DFT (r2SCAN) gives Tl substituting for In in InGaAl4Sb6 (Pm) (1 in 4) an a-axis lattice constant of 7.642 Å, a cell parameter along the b axis of 4.406 Å, a cell parameter along the c axis of 10.80 Å, an average of the 4 shortest interatomic distances from the doping site of 2.834 Å and a per-atom volume change ΔV/V_0 of 0.210 %.

DFT (r2SCAN) predicts that Na substituting for Hf (6-fold site) in Hf3Si2 (P4/mbm) (1 in 18) has an a-axis lattice constant of 6.993 Å, a cell parameter along the c axis of 3.691 Å, an average of the 6 shortest interatomic distances from the doping site of 2.833 Å and a per-atom volume change ΔV/V_0 of 0.940 %.

DFT (r2SCAN) gives Pb incorporated on the Si sublattice (next to 4 Mn and 1 Si) in MnFeSi4 (P4/mmm, #123) (1 in every 36 substituted) an a-axis lattice constant of 2.732 Å, a cell parameter along the c axis of 10.29 Å, an average of the 5 shortest interatomic distances from the doping site of 2.589 Å and a per-atom volume change ΔV/V_0 of 2.141 %.

DFT (r2SCAN) gives Cu incorporated on the Co sublattice in Ta4RhCo (P4/mcc, #124) (1 in every 4 substituted) an a-axis lattice constant of 6.211 Å, a cell parameter along the c axis of 5.043 Å, an average of the 10 shortest interatomic distances from the doping site of 2.606 Å and a per-atom volume change ΔV/V_0 of 0.487 %.

DFT (PBEsol) predicts that Pb incorporated on the Sn sublattice in MgSnBi2 (I-42d, #122) (10% Pb doping) has an a-axis lattice constant of 6.737 Å, a cell parameter along the c axis of 13.21 Å, an average of the 4 shortest interatomic distances from the doping site of 2.987 Å and a per-atom volume change ΔV/V_0 of 0.486 %.

DFT (r2SCAN) predicts that Na incorporated on the Sr sublattice in SrTa2O6 (Pnma, #62) (1 in every 4 substituted) has an a-axis lattice constant of 11.06 Å, a cell parameter along the b axis of 7.643 Å, a cell parameter along the c axis of 5.617 Å, an average of the 8 shortest interatomic distances from the doping site of 2.645 Å and a per-atom volume change ΔV/V_0 of 0.081 %.

DFT (r2SCAN) gives Ge7Si5 (Pm, #6) an a-axis lattice constant of 6.817 Å, a cell parameter along the b axis of 3.937 Å and a cell parameter along the c axis of 9.643 Å.

DFT (r2SCAN) gives In incorporated on the Ag sublattice (4-fold site) in Sr2Ag3ZnAl4 (C222, #21) (1 in every 9 substituted) an a-axis lattice constant of 6.330 Å, a cell parameter along the b axis of 6.287 Å, a cell parameter along the c axis of 11.01 Å, an average of the 4 shortest interatomic distances from the doping site of 2.750 Å and a per-atom volume change ΔV/V_0 of 0.968 %.